{"compound": "VCl3 (vanadium(III) chloride)", "space_group": "P-31m, No. 162", "method": "PBEsol+DMFT", "largest local d moment surviving at long times in the paramagnet [Bohr magnetons]": 2.018, "largest equal-time local magnetic moment of any d shell [Bohr magnetons]": 2.246}
{"compound": "MgCaF4", "space_group": "I41md, No. 109", "method": "HSE06+BSE", "index of refraction at 589 nm (excitons included)": 1.458}
{"compound": "Sr6S5Se", "space_group": "C2/m, No. 12", "method": "r²SCAN", "lattice constant a [Å]": 7.449, "cell parameter along the b axis [Å]": 12.90, "unit cell dimension c [Å]": 7.448}
{"compound": "Pd2SbTe3", "space_group": "P-3, No. 147", "system": "neutral Pd_Sb, 36-atom cell, chemical potentials of the pure elements", "method": "PET-OMat-S (machine-learned potential)", "formation enthalpy [eV]": 0.47}
{"compound": "ordered W0.75Mo0.25", "space_group": "I4/mmm, No. 139", "system": "neutral V_W (site 3 of 3), cell size N_atoms = 32", "method": "r2SCAN+SOC", "density of electronic states g(E) within roughly 0.4 eV on either side of the Fermi level [states/eV per atom]": 0.467}
{"compound": "ZrHf3S4Te4", "space_group": "Pm, No. 6", "system": "2D sheet, 1L", "method": "LDA", "calculated bandgap energy [eV]": 0.00}
{"compound": "PdAl2", "space_group": "Fm-3m", "system": "Pt substituting for Pd, 25% Pt", "method": "SCAN", "remark": "doubtful", "density of electronic states g(E) within roughly 0.4 eV on either side of the Fermi level [states/eV per atom]": 0.313}
{"compound": "NiBi2F8", "space_group": "C2/m", "system": "sheet, 1 layer", "method": "HSE", "remark": "not the ground state", "total magnetic moment per atom [μ_B/atom]": 0.18}
{"compound": "IrTi2Ge2 (100)", "space_group": "P4/mnc, No. 128", "system": "9.6 Å thick", "method": "HSE", "work function [eV]": 3.97}
{"compound": "MoSeTe", "space_group": "Imm2, No. 44", "system": "S_Se (site 2 of 2), 1 in every 8 substituted", "method": "rVV10", "ΔE_sub [eV]": -0.54}
{"compound": "YGe", "space_group": "Pnma", "system": "(100) surface, 7.9 Å film", "method": "SevenNet-l3i5 (machine-learned potential)", "E_surf [J m-2]": 1.15}
{"compound": "Mo2NbTaC3", "space_group": "R3m, No. 160", "system": "neutral V_Mo (3-fold site), cell size N_atoms = 28", "method": "v2-sregTM", "density of electronic states g(E) within roughly 0.4 eV on either side of the Fermi level [states/eV per atom]": 0.391}
{"compound": "GaIr2W (110)", "space_group": "P4/mmm, No. 123", "system": "10.0 Å thick", "method": "HSEsol+SOC", "work function [eV]": 4.84}
{"compound": "ordered Hf0.5Zr0.5Ga", "space_group": "I-4m2, No. 119", "method": "HSE", "remark": "doubtful: it includes the strain energy of another functional's geometry", "heat of formation [eV/atom]": -0.66}
{"compound": "KSn2Se4", "space_group": "P1", "method": "r²SCAN", "lattice constant a [Å]": 6.563, "cell parameter along the b axis [Å]": 7.520, "unit cell dimension c [Å]": 10.12}
{"compound": "SnAg2BeTe4", "space_group": "I-42m, No. 121", "system": "Pb_Ag, 1 in every 8 substituted", "method": "r²SCAN", "lattice constant a [Å]": 6.150, "unit cell dimension c [Å]": 13.26, "average nearest-neighbor distance at the 4-coordinate dopant site [Å]": 3.076, "change in average atomic volume [%]": 3.243}
{"compound": "Ir2Zr12TeSe3", "space_group": "P-6, No. 174", "method": "r²SCAN", "heat of formation [eV/atom]": -0.88}
{"compound": "TiAlNb2C4", "space_group": "P-1", "method": "GGA-PBEsol", "density of electronic states g(E) within roughly 0.4 eV on either side of the Fermi level [states/eV per atom]": 0.222}
{"compound": "Zn4Au2Zr3", "space_group": "C2/m, No. 12", "method": "PET-OMat-S (machine-learned potential)", "lowest q = 0 optical phonon frequency ν_opt (minus sign if imaginary) [cm⁻¹]": 74.60}
{"compound": "PtTi10Sb5", "space_group": "I422, No. 97", "system": "neutral Ti_Sb (next to 2 Pt and 8 Ti), 32-atom cell, chemical potentials of the pure elements", "method": "r²SCAN", "formation enthalpy [eV]": 1.00}
{"compound": "Al3CuPd2La3 (10-10)", "space_group": "P-62m, No. 189", "system": "6.3 Å thick", "method": "r²SCAN", "density of electronic states g(E) within roughly 0.2 eV on either side of the Fermi level [states/eV per atom]": 0.599}
{"compound": "CrB-type tungsten monoboride", "system": "P_B, dopant: P, 7.14%", "method": "GGA-PBEsol", "density of electronic states g(E) within roughly 0.4 eV on either side of the Fermi level [states/eV per atom]": 0.386}
{"compound": "CsAsF4 (cesium tetrafluoroarsenate(III))", "space_group": "C2, No. 5", "system": "(100)-oriented surface, 15.2 Å thick", "method": "HSE", "E_surf [J m-2]": 0.07}
{"compound": "AlMn8Ti3", "space_group": "P3m1, No. 156", "system": "neutral V_Mn (site 1 of 4), 36-atom cell, chemical potentials of the pure elements", "method": "GGA-PBEsol", "formation enthalpy [eV]": 3.03}